Formula	System	Method	Remark	Stiffened longitudinal acoustic velocity along c [km s⁻¹]
wurtzite GaN with 8.33% Nd on the cation sublattice	0 GPa, Ga44Nd4N48 quasirandom supercell, single configuration	GGA-PBEsol	not checked against measurements	7.21